First-principles data

Compound & Space group & measured & Theory & Remark & Bulk elastic modulus [GPa] \\
\hline
Cd$_6$SnSe$_7$ & I4/mmm, tetragonal & - & PET-OMat-S (machine-learned potential) & - & 56 \\
In2CoNiBi2 & R3m & - & PET-OMat-S (machine-learned potential) & - & 69 \\
Li$_2$CoGeO$_4$ & P2/m, monoclinic & - & SevenNet-0 (machine-learned potential) & - & 110 \\
MgZnBiI & P3m1 & - & SevenNet-0 (machine-learned potential) & doubtful: it relaxed to a cell whose proportions differ from the given one's by over 8% & 28 \\
cubic lead zirconium oxide & - & PbZrO3 (Pbam): bulk modulus = 102 GPa & PBEsol & - & 173 \\
Sr$_3$HfF$_{10}$ & Pmmm, orthorhombic & - & SevenNet-0 (machine-learned potential) & - & 76 \\
HgMg$_3$S$_4$ & P3m1, trigonal & - & SevenNet-0 (machine-learned potential) & - & 51 \\
Sc$_4$InN$_5$ & I4/m, tetragonal & - & MACE-MPA-0 (machine-learned potential) & - & 184 \\